## BiScO4 (Cmmm)
G₀W₀@r2SCAN (with r2SCAN's spin-orbit coupling added) results
calculated minimum direct band gap (G0W0+SOC): 2.21 eV
calculated energy of the minimum direct gap above Eg in G₀W₀ with SO coupling: 0.00 eV

## Rb2GeTeO6 (R3)
G₀W₀@r2SCAN (with r2SCAN's spin-orbit coupling added) results
calculated minimum direct band gap (G0W0+SOC): 5.78 eV
calculated energy of the minimum direct gap above Eg in G₀W₀ with SO coupling: 0.19 eV